Simulation summary

compound, theory, result
Hg knocked out of GaSb at −1% strain, PBEsol, energy stored in the Frenkel pair 2.73 eV
Sn knock-on atom in germanium strained by +1.5%, PBEsol, energy stored in the Frenkel pair 4.44 eV; relaxation volume ΔV per pair -3.31 Å^3
Cd displaced from its lattice site in GaAs at −2% strain, PBEsol, energy stored in the Frenkel pair 3.25 eV